Simulation summary

crystal	case	method	remark	result
OH-terminated amorphous InGaZnO₄ (6.9 OH nm⁻²)	surface In atom (bonded to 5 O; 1.4 Å below the surface's top heavy atom)	r2SCAN ΔSCF on r2SCAN+rVV10 geometries	its lab check passed, but had no case like this; one small patch, and a learned potential made the glass; the surface is metastable, as it has a lower form	In 3d5/2 relative binding energy (substrate line set to zero) 0.70 eV; In 3d5/2 CLS in the initial-state approximation, relative to the substrate peak 0.38 eV; final-state contribution to the In 3d5/2 core-level shift relative to the substrate peak 0.32 eV
(111)-oriented bixbyite In₂O₃ with a bare surface	surface In atom (bonded to 5 O, and to Cl of the adsorbate; 1.0 Å below the adsorbate-free surface's top heavy atom; one of 2 alike) beside reacted SiMe3Cl (split into C3H9Si (on O) and Cl (on In)), adsorption density 0.56 nm⁻²	HSE06 ΔSCF on r2SCAN+rVV10 geometries	its lab check passed, but had no case like this; other products may be lower	In 3d5/2 relative binding energy (substrate line set to zero) 0.20 eV